{"formula": "MgLa2NiIn", "sg": "No. 123", "xc": "DFT-HSE06", "mean atomic volume [Å^3/atom]": 28.2}
{"formula": "MgZn2S3", "sg": "No. 20", "xc": "SevenNet-0+D3(BJ) (machine-learned potential)", "mean atomic volume [Å^3/atom]": 20.4}